Simulation summary

DFT (r2SCAN) gives a neutral Au self-interstitial ($\mathrm{Au_{i}}$) in gamma-brass Au$_{5}$Cd$_{8}$ (26-atom supercell) a maximum displacement of a host atom from its unrelaxed position of 1.876 Å. DFT (r2SCAN) predicts that a trigonal H$_{2}$Cd$_{2}$O$_{2}$BrCl(11-20) slab (P3m1) (t$_{film}$ = 5.5 Å) has a VBM depth below vacuum of 7.18 eV. Measurements on the (110) surface of GaP (F-43m) find an electron affinity of 3.45 eV (single crystal, (110) face, cleaved surface, approximate preliminary value, photoemission). DFT (PBEsol) predicts that the (110) surface of zinc-blende GaP (F-43m) (9.7 Å film) has an electron affinity of 4.39 eV. DFT (LDA) gives Ag2In3 (P-3m1) (remark: doubtful: it includes the strain energy of another functional's geometry) a formation energy of 0.01 eV per atom. Experiment gives bulk Al2O3 (corundum, R-3c) a band gap of 9.1 eV (300 K, normal-incidence specular reflectance). hybrid DFT (HSE06) gives a theta-aluminum(III) oxide(1 0 0) slab (t$_{film}$ = 11.5 Å) a computed minimum direct band gap of 6.317 eV. DFT (LDA) gives a neutral vacant Mg site ($\mathrm{Va_{Mg}}$) in rhombohedral ordered Mg$_{0.5}$Zn$_{0.5}$O (R-3m) (in-plane biaxial strain of +2.4%, (0001) orientation (pseudocubic {111}), 28-atom simulation cell) (remark: doubtful: the moment doesn't fit the electron count, so bands are partly filled on this k-mesh) a M$_{tot}$ per cell of 1.774 Bohr magnetons and a maximum spin magnetic moment on a single atom of 0.140 Bohr magnetons. DFT (PBE) gives N substituting for C ($\mathrm{N_{C}}$) (site 5 of 5) in rhombohedral ordered Sn$_{0.2}$Si$_{0.8}$C (R3m) (substitution level 1/15) a computed widest gap in the density of states around E$_{F}$ of 0.746 eV and a computed HOMO-LUMO energy gap ΔE$_{HL}$ of 0.000 eV. PET-OMAD-S (machine-learned potential) gives Hg substituting for Ga ($\mathrm{Hg_{Ga}}$) (next to 6 Ga, 2 Hf and 4 Ti) in tetragonal ordered Hf$_{0.5}$Ti$_{0.5}$Ga$_{2}$ (I-4m2) (substitution level 1/16) a ΔE$_{sub}$ of 0.81 eV.